Computed values

| compound | symmetry | case | theory | remark | result |
|---|---|---|---|---|---|
| SrO2(010) surface | C2/c, No. 15 | 7.6 Å film | DFT-r2SCAN | - | ionization potential 3.87 eV |
| Au4Cu3In | C2/m | neutral Cu vacancy (next to 8 Au and 4 Cu), 32-atom cell, from the pure elements | DFT-r2SCAN | - | defect formation enthalpy ΔHf 0.42 eV |
| CsBi2F7(100) surface | Cmmm, No. 65 | 14.5 Å film | DFT-HSE06 | - | calculated band gap 4.80 eV |
| CdSn4Se5 | I4/mmm, No. 139 | - | r2SCAN+SOC | - | heat of formation -0.44 eV atom⁻¹ |
| Ti8Pb3SiN4 | R-3m, No. 166 | - | DFT-r2SCAN | - | V/N 14.7 Å^3/atom |
| Ga3AlBAs5 | Cm | - | WC | - | orientationally averaged effective hole mass (harmonic average) 0.126 m0 |
| Cu2SiS3 | - | (010) slab, about 11 Å thick (on the ordered crystal's own axes) | WC | - | EA 4.34 eV |
| Ba2NbO4(001) surface | I4/mmm, No. 139 | 6.6 Å film | PBEsol+DMFT | - | calculated band gap 0.00 eV |
| Al5P4Sb | I-4, No. 82 | - | DFT-PBEsol | - | B0 79 GPa |
| LaUW2B8 | Amm2, No. 38 | - | PET-OMat-S (machine-learned potential) | - | isotropic shear modulus μ (Hill approximation) 175.1 GPa; Young's modulus (Voigt–Reuss–Hill average) 415.0 GPa; ω_max(Γ) of the simulation cell 899.8 cm^-1; ΔE_mix vs. Cmmm UWB4 and Cmmm LaWB4 25.61 meV atom⁻¹; Poisson's ratio (Voigt–Reuss–Hill average) 0.185; longitudinal wave speed cL in a polycrystal 6.585 km/s |
| Ti2Mo2SeTe7 | P3m1, No. 156 | Bi_Te defect (site 2 of 7), 1 in 21 | optB88-vdW | doubtful: it includes the strain energy of another functional's geometry | substitutional energy 1.45 eV |
| HfTiNb2Ge2(100) surface | I4mm, No. 107 | 3.8 Å film | DFT-r2SCAN | - | E_surf 2.22 J m⁻² |